[PBEsol] BCuTi (Cmcm), -1.5% isotropic strain within the (001) plane (remark: without LO-TO splitting): highest zone-center phonon = 853 cm-1
[rVV10] Sn3Se4Te2 (P3m1) (remark: without LO-TO splitting): highest zone-center phonon = 208 cm-1